First-principles data

InAlTe3 (space group C2/m) by DFT-HSE06 -> calculated band gap E<sub>g</sub> 0.00 eV
Li<sub>3</sub>Hg (space group Pm-3m, No. 221) by DFT-r2SCAN -> density 5.24 g/cm³, signed distance to the hull of all other phases (positive above) 21 meV per atom, energy of cohesion 1.56 eV per atom, DOS(E<sub>F</sub>) 0.36 per eV per atom
PuAsSe (space group P4/nmm) by DFT-PBEsol -> largest atom-resolved magnetic moment 4.62 μB, magnetization 0.88 T, abs((N_↑ − N_↓)/(N_↑ + N_↓)) at E<sub>F</sub> 92 %, ferromagnetic stabilization energy relative to the lowest competing magnetic order 8 meV per magnetic atom
HgF<sub>3</sub> (space group Cmmm, No. 65) by DFT-r2SCAN -> net spin moment 0.00 Bohr magnetons per atom
Cs2Tl3I7 (space group P4/mmm) by r2SCAN+rVV10 -> calculated band gap E<sub>g</sub> 1.50 eV
Lu2Ge3O6N2 (space group C2/m) by DFT-PBE -> ΔE<sub>f</sub> -1.83 eV per atom
V<sub>5</sub>O<sub>12</sub> (space group P-1, No. 2) by DFT-r2SCAN -> net spin moment 0.06 Bohr magnetons per atom
CuO (space group I4/mmm, No. 139) by DFT-HSE06 -> ΔE<sub>f</sub> -0.63 eV per atom [expt.: CuO (C2/c): formation enthalpy -157 kJ/mol (298 K)]
Ca<sub>8</sub>Zr<sub>7</sub>TiF<sub>48</sub> (space group Fm-3m, No. 225) by PBE0 -> average volume per atom 19.3 Å3/atom
namansilite (NaMnSi<sub>2</sub>O<sub>6</sub>) by DFT-HSE06 -> calculated lowest direct bandgap 2.99 eV
CsAu<sub>2</sub>As (space group Pnma, No. 62) by DFT-r2SCAN -> average volume per atom 33.3 Å3/atom
(H3O)2Sr(SO4)2 (space group C2) by r2SCAN+rVV10 -> ΔE<sub>f</sub> -1.56 eV per atom
Tm<sub>2</sub>Te<sub>3</sub> (space group Fddd, No. 70) by r2SCAN+rVV10 -> B<sub>0</sub> 38 GPa
CoBO<sub>3</sub> (space group P2<sub>1</sub>/c, No. 14) by DFT-r2SCAN -> ΔE<sub>f</sub> -1.87 eV per atom
CaGeSi3 (space group R3m) by DFT-r2SCAN -> average volume per atom 21.6 Å3/atom
BaPbP<sub>2</sub>S<sub>6</sub> (space group P2<sub>1</sub>, No. 4) by r2SCAN+rVV10 -> density 4.06 g/cm³, signed distance to the hull of all other phases (positive above) 5 meV per atom, energy of cohesion 4.06 eV per atom
MnOs (space group Pnma, No. 62) by DFT-PBE -> calculated band gap E<sub>g</sub> 0.00 eV
RbFeO<sub>2</sub> (space group P2<sub>1</sub>2<sub>1</sub>2<sub>1</sub>, No. 19), transition: Néel by r2SCAN+U fit to orders, mean field -> mean-field Néel temperature T_N from energy mapping 1311 K
SrLaSi4 (space group I-4m2) by DFT-r2SCAN -> ΔE<sub>f</sub> -0.57 eV per atom
AgBS<sub>2</sub> (space group I-42d, No. 122) by an optimally tuned hybrid (PBE-based) -> SR exact-exchange weight from optimal tuning 25.9 %, ⟨r²⟩ − ⟨r⟩² of the Wannier function used for tuning 2.05 Å²
CsAlSiO<sub>4</sub> (space group P6<sub>3</sub>, No. 173) by r2SCAN+rVV10 -> net spin moment 0.00 Bohr magnetons per atom
K<sub>2</sub>PdBr<sub>5</sub> (space group C2/m, No. 12) by r2SCAN+rVV10 -> ΔE<sub>f</sub> -1.18 eV per atom
Hf2FeNi (space group Fm-3m) by DFT-r2SCAN -> calculated band gap E<sub>g</sub> 0.00 eV
LiMoF4 (space group P2/m) by r2SCAN+U -> net spin moment 0.00 Bohr magnetons per atom
K<sub>2</sub>Al<sub>2</sub>O<sub>3</sub>F<sub>2</sub> (space group C2/m, No. 12) by DFT-HSE06 -> calculated lowest direct bandgap 5.83 eV
K<sub>2</sub>TlCl<sub>3</sub> (space group Cmmm, No. 65) by DD-RSH-CAM with spin-orbit coupling -> calculated energy by which the lowest direct gap exceeds the band gap with the DD-RSH-CAM functional 0.00 eV
HfCo5 (space group P6/mmm) by DFT-PBE -> calculated band gap E<sub>g</sub> 0.00 eV
La2EuRh2Te2 (space group R-3m) by DFT-PBE -> average volume per atom 29.3 Å3/atom
Mg<sub>5</sub>TeO<sub>6</sub>(TeO<sub>3</sub>)<sub>2</sub> (space group R3, No. 146) by DFT-HSE06 -> calculated band gap E<sub>g</sub> 4.82 eV
K<sub>2</sub>CoPdF<sub>6</sub> (space group P4/m, No. 83), transition: Néel by PBE+U linear response, Monte Carlo -> Néel point calculated by the linear-response method 351 K
Sc6CoBi2 (space group P-62m) by DFT-r2SCAN -> ΔE<sub>f</sub> -0.50 eV per atom
Ca<sub>3</sub>N<sub>2</sub> (space group P-3m1, No. 164) by DFT-HSE06 -> calculated band gap E<sub>g</sub> 2.92 eV [expt.: Ca3N2 (α, anti-bixbyite, Ia-3): band gap 1.55 eV]